monoclinic CeSm2ErN4 in #10; DFT (r2SCAN); net moment without the 4f moments of Sm and Er 0.00 μB per formula unit